{"compound": "lithium cesium molybdate (CsLiMoO₄)", "space_group": "I4̄", "method": "DFT-r2SCAN", "electron self-trapping energy [eV]": 0.99, "depth of the self-trapped electron's level [eV]": 2.21, "depth of the level of an electron self-trapped on Mo [eV]": 2.21}
{"compound": "B2 rubidium chloride", "method": "DD-r2SCANH with spin-orbit coupling", "theoretical band gap [eV]": 8.63, "observed": "RbCl (rocksalt, Fm-3m): band gap 8.2 eV (80 K, direct, Γ15(3/2)-Γ1 interband threshold, optical absorption)"}
{"compound": "La1 Mn1 Si1", "space_group": "P4/nmm", "method": "DFT-r2SCAN", "volume [Å³ per atom]": 22.2}
{"compound": "B2 thorium monotelluride(210) surface", "method": "DFT-r2SCAN", "surface energy [J/m²]": 0.97}